Computed values

## tetragonal Ba4Zr3O10 (I4/mmm)
r²SCAN results
maximum directional lattice thermal conductivity at 300 K from the Boltzmann transport equation with r2SCAN: 3.54 W m⁻¹ K⁻¹

## tetragonal Li2Sr8O(O2)8 (I4/mmm)
PBEsol, on the structure from r2SCAN results
clamped-ion dielectric permittivity within GGA-PBEsol: 3.36

## monoclinic Mn3FeNi6 (Cm), start: PBEsol
G0W0 from PBEsol results
excited-electron lifetime at 2 eV from one-shot GW on top of PBEsol: 3.3 fs
PBEsol+G₀W₀ inelastic mean free path (IMFP) of 2 eV electrons: 0.9 nm
G0W0/PBEsol hot-hole lifetime at 2 eV: 2.3 fs
inelastic mean free path λh for holes at 2 eV from one-shot GW with a PBEsol starting point: 0.3 nm
PBEsol+G₀W₀ inelastic mean free path (IMFP) of 5 eV electrons: 1.0 nm
IMFP of majority-spin electrons relative to minority-spin electrons at 2 eV (single-shot GW, PBEsol orbitals): 32.9

## cubic AuSnTe (P2_13)
the RPA on the rivals' mixture (on r2SCAN's orbitals) results
RPA energy with respect to decomposition products: 13 meV per atom

## monoclinic Ag2MgGeTe4 (Pc)
perturbation theory (r2SCAN) results
optical dielectric constant (AMSET input): 8.9

## monoclinic TlBiO2 (Pm)
rev-vdW-DF2 results
enthalpy of formation: -1.0 eV atom⁻¹

## (NH4)2K10LiZn6RhF28 (P1)
HSE06 results
calculated energy band gap: 4.6 eV

## PdRe2O8 (C2221)
derived from G0W0 from r2SCAN results
calculated lowest direct QP bandgap (G0W0, before subtracting the exciton binding energy): 3.26 eV

## CaScAsSe (R3m), temperature: 300
r²SCAN results
κph ∥ c (300 K, BTE, r2SCAN): 7.86 W m⁻¹ K⁻¹

## orthorhombic Ho3Fe4Ge4 (Immm)
r²SCAN results
volume: 17 Å³/atom

## rhombohedral InGaTe2 (R3m), temperature: 600, bands: hse06, carriers: electrons, doping: 19
AMSET without the carriers' screening of phonons (r2SCAN's bands fitted to HSE06's, with spin-orbit coupling) results
S (AMSET, ne = 10¹⁹ cm⁻³, T = 600 K): -309 μV/K
peak n-type thermoelectric power factor S²σ at 600 K from AMSET: 23.9 μW/(cm K²)
maximum n-type power factor along the best axis at 600 K (AMSET): 25.0 μW/(cm K²)
n-type power factor anisotropy at 600 K (AMSET, best-axis peak over worst-axis value at the same doping): 1.1
maximum n-type thermoelectric figure of merit at 600 K for an assumed κL: 0.88

## tetragonal ScHfAu4 (P4/mmm)
r²SCAN results
bulk modulus K: 153 GPa